Calculated properties

amorphous In-Ga oxide (In:Ga = 3:1), O atom (bonded to 3 In and 1 Ga at 1.89 to 2.33 Å), defect-free, quenched sample 7
functional: r²SCAN with semicore states
remark: such values missed their lab check; a learned potential made the glass
quadrupole coupling C_Q of ¹⁷O: -3.23 MHz